compound	symmetry	functional	result
Ti3Ni3Pd	P63/m	DFT-r2SCAN	magnitude of CQ(Ni) 23.5 MHz; highest Ni NQR frequency 12.1 MHz; principal EFG component Vzz at the Pd site -4.83 ×10²¹ V/m²; η of the EFG at Pd 0.00; magnitude of CQ(Pd) 77.1 MHz; highest Pd NQR frequency 23.1 MHz
PuWC2	Pnma	DFT-r2SCAN	Pu spin moment magnitude (with SOC) 3.64 μB
Zr5Bi3N	P63/mcm	DFT-r2SCAN	density of states at the Fermi level 0.68 per eV per atom
BaMoOF4	Pbcm	r²SCAN+U	hole effective mass along [100] 5.7 m_0; hole eff. mass (c direction) 14 m_0; b-axis hole effective mass 39 m_0
NiRhZn4	C2/m	DFT-r2SCAN	absorption cross section per unit volume of a small sphere in water from 400 to 700 nm 20 μm²/μm³; absorption cross section per unit volume of a small sphere in water from 700 to 1350 nm 5.2 μm²/μm³
Mg6PdCd2	P-62m	DFT-r2SCAN	average partial charge on magnesium by Bader partitioning 1.40 e; average partial charge on palladium by Bader partitioning -3.68 e; average partial charge on cadmium by Bader partitioning -2.37 e
orthorhombic CrI2	-	r²SCAN+U+rVV10	bandgap pressure coefficient αP -139 meV/GPa; calculated volume deformation potential of the band gap aV 2.13 eV; calculated volume deformation potential of the minimum direct band gap 1.72 eV; log-log slope of magnetic moment versus volume 0.09; K 15.3 GPa
Ta6W	R-3	DFT-r2SCAN	calculated band-gap energy (incl. SOC) 0.00 eV
C12H12CoN4O4	C2/c	r²SCAN+rVV10 shifted to the HSE06 gap	refractive index at 589 nm for light polarized along b 1.68; n(589 nm) at 34° from the a axis 1.72; principal refractive index at 589 nm (axis inclined 38° to c) 1.86
Ba2AgZn4Ga3	P-4m2	DFT-r2SCAN	density of states at the Fermi level 0.38 per eV per atom
Sr3Ca2Al5Sn	P-6m2	DFT-r2SCAN	real part of the relative permittivity at 633 nm 2.0; ε″(633 nm) 24
NaLiCeF6	P-31c	DFT-r2SCAN	n(Ce 5d) per atom summed over filled states 1.2; mean energy of the filled cerium 5d states measured from the valence band edge -1.93 eV; n(Ce 4f) per atom summed over filled states 0.8; mean energy of the filled cerium 4f states measured from the valence band edge -0.77 eV; n(F 2p) per atom summed over filled states 5.5; mean energy of the filled fluorine 2p states measured from the valence band edge -1.02 eV
Li2CaRhF8	Cmmm	DFT-r2SCAN	formation energy per atom -2.8 eV atom⁻¹
MgNiMoO(PO4)2	Pnma	r²SCAN+U	conduction-band effective mass 14.00 m_0
ThCoSiC	P4/nmm	DFT-r2SCAN	density of states at the Fermi level 0.42 per eV per atom
Ti3NbV8	R3m	DFT-r2SCAN	calculated density 5.96 g/cm³
Pt3Cu	R-3m	DFT-r2SCAN	reflectance at 450 nm 66 %; reflectance at 550 nm 72 %; reflectance at 633 nm 73 %; reflectance at 650 nm 74 %
Zr3SnS	Pnma	DFT-r2SCAN	n(Zr 4d) per atom summed over filled states 3.2; centre of gravity of the occupied Zr 4d states with respect to the Fermi energy -2.30 eV; n(Sn 5s) per atom summed over filled states 1.3; centre of gravity of the occupied Sn 5s states with respect to the Fermi energy -8.12 eV; n(Sn 5p) per atom summed over filled states 3.0; centre of gravity of the occupied Sn 5p states with respect to the Fermi energy -2.89 eV
K2CaThF8	I-4m2	DFT-r2SCAN	n(F 2p) per atom summed over filled states 5.6; mean energy of the filled fluorine 2p states measured from the valence band edge -1.07 eV
PaO(OH)Se	P21/m	DFT-r2SCAN	valence-band separation Ev1 − Ev2 0.13 eV
KAgHgBr6	P1	r²SCAN+rVV10	n(Br 4p) per atom summed over filled states 5.4; mean energy of the filled bromine 4p states measured from the valence band edge -2.00 eV
Li2GdScF8	I-4	DFT-r2SCAN	Gd local moment 6.86 μB
Ba2MnS3	Pnma	r²SCAN+rVV10	hole eff. mass (c direction) 2.9 m_0; hole effective mass along [100] 4.6 m_0; b-axis hole effective mass 20 m_0
NiAgBi2	P-3m1	DFT-r2SCAN	resistivity–mean free path product along the worst axis 25.6 ×10⁻¹⁶ Ω m²
KZn2Cl5	P21/m	r²SCAN+rVV10	cell volume per atom 29 Å3/atom
CaScCr2O8	I-4m2	r²SCAN+U	unscreened free-electron (Drude) plasma energy 0.52 eV; lowest-energy plasmon 9.04 eV; interband transition threshold 0.52 eV; solar-weighted absorptance of an optically thick sample 82 %; visible transmittance T_vis at a film thickness of 10 nm 86 %; spectral width of the indefinite-permittivity range 0.00 eV
ZrTiAuN	Cmcm	DFT-r2SCAN	mean Zr Bader volume 13.2 Å³; mean Ti Bader volume 10.1 Å³; mean Au Bader volume 23.1 Å³; mean N Bader volume 12.0 Å³
Mg14ZnBi	Amm2	DFT-r2SCAN	resistivity–mean free path product along the worst axis 19.1 ×10⁻¹⁶ Ω m²
AgZn2WO6	P1	DFT-r2SCAN	C45 1.2 GPa; C46 -11.7 GPa; C56 -2.8 GPa
MgPd6As2	C2/m	DFT-r2SCAN	average partial charge on magnesium by Bader partitioning 1.62 e; average partial charge on palladium by Bader partitioning -0.29 e; average partial charge on arsenic by Bader partitioning 0.05 e
RbAgPo	P63/mmc	r²SCAN+rVV10	electron density-of-states effective mass 0.042 m_0; conduction-band effective DOS at room temperature 2.2e+17 cm^-3; energy difference between the first and second conduction bands 0.62 eV; effective hole mass 0.33 m_0; hole density-of-states effective mass 0.79 m_0; valence band effective density of states Nv at room temperature 1.8e+19 cm^-3
PbSc2Se4	Pnma	r²SCAN+rVV10	cell volume per atom 24 Å3/atom